Simulation summary

formula, symmetry, theory, result
tetragonal lanthanum manganese nickel silicide LaMnNiSi2, "I-4m2, No. 119", r2SCAN, EFG tensor eigenvalue V_zz for La -0.21 ×10²¹ V/m²; η_Q(La) 0.00; unsigned quadrupole coupling constant (QCC) of La 1.07 MHz; highest ν_NQR(La) 0.229 MHz; EFG tensor eigenvalue V_zz for Mn 0.15 ×10²¹ V/m²; η_Q(Mn) 0.00
tetragonal strontium platinum gallium silicide Sr2Pt3GaSi4, "P-4m2, No. 115", r2SCAN, EFG tensor eigenvalue V_zz for Sr 2.77 ×10²¹ V/m²; η_Q(Sr) 0.80; unsigned quadrupole coupling constant (QCC) of Sr 20.4 MHz; highest ν_NQR(Sr) 3.22 MHz; EFG tensor eigenvalue V_zz for Ga -6.72 ×10²¹ V/m²; η_Q(Ga) 0.00
KFeIO6, P312, r2SCAN, EFG tensor eigenvalue V_zz for K -2.56 ×10²¹ V/m²; η_Q(K) 0.02; unsigned quadrupole coupling constant (QCC) of K 3.73 MHz; highest ν_NQR(K) 1.87 MHz; EFG tensor eigenvalue V_zz for Fe -14.1 ×10²¹ V/m²; η_Q(Fe) 0.14
quadruple perovskite CaCu3Mn4O12, Im-3, r2SCAN+U, EFG tensor eigenvalue V_zz for Ca 0.00 ×10²¹ V/m²; EFG tensor eigenvalue V_zz for Cu -9.87 ×10²¹ V/m²; η_Q(Cu) 0.14; unsigned quadrupole coupling constant (QCC) of Cu 52.5 MHz; highest ν_NQR(Cu) 26.3 MHz; EFG tensor eigenvalue V_zz for Mn -1.20 ×10²¹ V/m²
triclinic C15H13ClN2S, "P-1, No. 2", r2SCAN+rVV10, EFG tensor eigenvalue V_zz for S -27.0 ×10²¹ V/m²; η_Q(S) 0.64; unsigned quadrupole coupling constant (QCC) of S 45.3 MHz; highest ν_NQR(S) 24.1 MHz; EFG tensor eigenvalue V_zz for Cl 34.3 ×10²¹ V/m²; η_Q(Cl) 0.12
monoclinic Sr2AgAu6Ga intermetallic, "C2/m, No. 12", r2SCAN, EFG tensor eigenvalue V_zz for Sr 0.98 ×10²¹ V/m²; η_Q(Sr) 0.17; unsigned quadrupole coupling constant (QCC) of Sr 7.23 MHz; highest ν_NQR(Sr) 1.20 MHz; EFG tensor eigenvalue V_zz for Ag -12.5 ×10²¹ V/m²; η_Q(Ag) 0.38
NaUO2(BO3), Pbcm, r2SCAN, EFG tensor eigenvalue V_zz for B 3.03 ×10²¹ V/m²; η_Q(B) 0.17; unsigned quadrupole coupling constant (QCC) of B 2.98 MHz; highest ν_NQR(B) 1.50 MHz
Sc3ZrSi8, Pmm2, r2SCAN, EFG tensor eigenvalue V_zz for Zr 1.04 ×10²¹ V/m²; η_Q(Zr) 0.94; unsigned quadrupole coupling constant (QCC) of Zr 4.42 MHz; highest ν_NQR(Zr) 1.18 MHz
tetragonal barium iridium silver germanide BaIrAgGe, "P4/nmm, No. 129", r2SCAN, EFG tensor eigenvalue V_zz for Ba -12.3 ×10²¹ V/m²; η_Q(Ba) 0.00; unsigned quadrupole coupling constant (QCC) of Ba 70.4 MHz; highest ν_NQR(Ba) 35.2 MHz; EFG tensor eigenvalue V_zz for Ag 14.2 ×10²¹ V/m²; η_Q(Ag) 0.00
MoPd9Zn2, P4/mmm, r2SCAN, EFG tensor eigenvalue V_zz for Mo 2.58 ×10²¹ V/m²; η_Q(Mo) 0.00; unsigned quadrupole coupling constant (QCC) of Mo 1.37 MHz; highest ν_NQR(Mo) 0.412 MHz; EFG tensor eigenvalue V_zz for Zn 0.32 ×10²¹ V/m²; η_Q(Zn) 0.00
CrThO4(IO3)2, P212121, r2SCAN, EFG tensor eigenvalue V_zz for Cr 0.85 ×10²¹ V/m²; η_Q(Cr) 0.81; unsigned quadrupole coupling constant (QCC) of Cr 3.07 MHz; highest ν_NQR(Cr) 1.70 MHz; EFG tensor eigenvalue V_zz for Th 23.1 ×10²¹ V/m²; η_Q(Th) 0.55
Y3MnIn3Ge2, P-62m, r2SCAN, EFG tensor eigenvalue V_zz for In -11.5 ×10²¹ V/m²; η_Q(In) 0.24; unsigned quadrupole coupling constant (QCC) of In 214 MHz; highest ν_NQR(In) 35.5 MHz; EFG tensor eigenvalue V_zz for Ge -9.73 ×10²¹ V/m²; η_Q(Ge) 0.00